amorphous SiO2 with 4.1 OH per nm², reaction O-[C3H9Si]* + Hf(MeCp)2Me2 → O-Hf(MeCp)2Me* + [C3H9Si]Me (Hf(MeCp)2Me2 = dimethylbis(methylcyclopentadienyl)hafnium) at a full inhibitor layer of (dimethylamino)trimethylsilane (bound by SiMe3(NMe2) + H* → SiC3H9* + C2H7N; 2.8 per nm²), 1.45 nm² cell
functional: r2SCAN+rVV10
remark: one patch of a glass that a learned potential made; the slab has a lower form
atoms-in-molecules (AIM) charge of the reacting O atom at the transition state: -1.62 e
atoms-in-molecules (AIM) charge of the reacting Si atom at the transition state: 2.94 e
atoms-in-molecules (AIM) charge of the reacting Hf atom at the transition state: 2.18 e
atoms-in-molecules (AIM) charge of the reacting C atom at the transition state: -0.69 e

amorphous Al2O3 with 7.2×10¹⁴ OH/cm², reaction RuCpEt(CO)2 → Ru(C5H5)Et(CO)* + CO (RuCpEt(CO)2 = dicarbonyl(cyclopentadienyl)(ethyl)ruthenium), surface cell area 1.11 nm²
functional: r2SCAN+rVV10
remark: one patch of a glass that a learned potential made; the slab has a lower form
atoms-in-molecules (AIM) charge of the reacting O atom at the transition state: -1.41 e
atoms-in-molecules (AIM) charge of the reacting Ru atom at the transition state: 0.83 e
atoms-in-molecules (AIM) charge of the reacting C atom at the transition state: 1.09 e

amorphous HfO2 with 6.7×10¹⁴ OH/cm², reaction O-H* + HfCp(NMe2)3 → O-Hf(C5H5)(NMe2)2* + HNMe2 (HfCp(NMe2)3 = (cyclopentadienyl)tris(dimethylamido)hafnium) at a full inhibitor layer of ethanethiol (bound by EtSH + OH* → C2H5S* + H2O; 3.3 per nm²), surface cell area 1.19 nm²
functional: r2SCAN+rVV10
remark: a surface atom is drawn up, over an unknown barrier; an unconfirmed saddle; one patch of a glass that a learned potential made
atoms-in-molecules (AIM) charge of the reacting O atom at the transition state: -1.31 e
atoms-in-molecules (AIM) charge of the reacting H atom at the transition state: 0.57 e
atoms-in-molecules (AIM) charge of the reacting Hf atom at the transition state: 2.44 e
atoms-in-molecules (AIM) charge of the reacting N atom at the transition state: -1.24 e